Calculated properties

- tetragonal SrTiO$_3$ [I4/mcm], Mn atom occupying a Ti lattice site (Mn$_{\mathrm{Ti}}$), charge -1, spin 2, about C1 symmetry, nucleus: Ti with 6 O at 1.80 to 2.05 Å, 3.89 Å from the atom with the most spin: DD-PBE0 on HSE06 geometries (remark: not checked against measurements; some of the distortion may be the host's own) quadrupole coupling eQVzz/h of ⁴⁷Ti -21.3 MHz
- rutile (TiO$_2$), Cr atom occupying a Ti lattice site (Cr$_{\mathrm{Ti}}$), charge 0, spin 1, about C2 symmetry, nucleus: Ti with 6 O at 1.92 to 2.05 Å, 3.52 Å from the atom with the most spin, mean of 4 alike: PBEsol on HSE06 geometries (remark: not checked against measurements) quadrupole coupling eQVzz/h of ⁴⁷Ti -16.5 MHz